Computed values

LAK on r2SCAN geometries gives an O atom (bonded to 2 In and 1 Zn; 3.24 Å from the defect) at interstitial H (charge -1; as H on metal; nearest metals Ga at 1.6 Å, In at 2.2 Å, Zn at 3.5 Å, Zn at 3.8 Å and In at 4.0 Å) in a-InGaZnO₄ at a low density of 4.75 g/cm³ (remark: such values missed their lab check; a learned potential made the glass; usually not the lowest form at this charge) a C_Q(¹⁷O) of 3.74 MHz.